DFT results

Compound  Symmetry  Functional  Result
rhombohedral NaBa₃NbO₆  No. 167  r²SCAN  mean net atomic charge of Na from Bader analysis 0.86 e; mean net atomic charge of Ba from Bader analysis 1.55 e; mean net atomic charge of Nb from Bader analysis 2.78 e; mean net atomic charge of O from Bader analysis -1.38 e
C16H13NO3  P-1  r2SCAN+rVV10  mean net atomic charge of C from Bader analysis 0.22 e; mean net atomic charge of H from Bader analysis 0.10 e; mean net atomic charge of O from Bader analysis -1.20 e; mean net atomic charge of N from Bader analysis -1.27 e